Calculated properties

[r2SCAN+rVV10] AlZr₂Se₆ (R3̄m): calculated density = 5.14 g cm⁻³, E_hull (compound itself excluded from the hull) = 44 meV per atom, E_coh per atom = 4.84 eV per atom